nickel manganese iron sulfide (NiMnFeS₄) in Imma, orthorhombic; DFT (r2SCAN); TDDFT absorption depth at 30.4 nm: 52.3 nm; TDDFT absorption depth at 58.4 nm: 11.4 nm; reflectivity at 30.4 nm (TDDFT): 0.30 %; reflectivity at 58.4 nm (TDDFT): 16.9 %
plutonium ruthenium boride (PuRuB₄) in Cmmm, orthorhombic; DFT (r2SCAN); TDDFT absorption depth at 30.4 nm: 19.6 nm; TDDFT absorption depth at 58.4 nm: 8.2 nm; reflectivity at 30.4 nm (TDDFT): 1.9 %; reflectivity at 58.4 nm (TDDFT): 16.5 %